Simulation summary

compound	symmetry	system	method	average electron effective mass [m_e]
GaAl4PAs4	R3m	+2.25% [1-100]/[11-20] shear strain	DFT-r2SCAN	0.34